Computed values

r²SCAN run on c-silicon, substitutional platinum paired with a hydrogen interstitial, charge 0, Cs symmetry, local vibrational mode: the 3rd highest of 3, a bend or wag of H across its bond to Pt finished: isotopic shift of the harmonic frequency on replacing a neighboring ²⁸Si with ³⁰Si = -0.6 cm⁻¹
r²SCAN run on monoclinic hafnium oxide (space group P21/c), tin atom occupying a hafnium lattice site paired with a hydrogen interstitial, charge -1, C1 symmetry, local vibrational mode: the 2nd highest of 3 finished: change in harmonic wavenumber upon deuteration at the defect's H site = -381.0 cm⁻¹, H/D wavenumber ratio in the harmonic approximation on deuteration of the defect = 1.387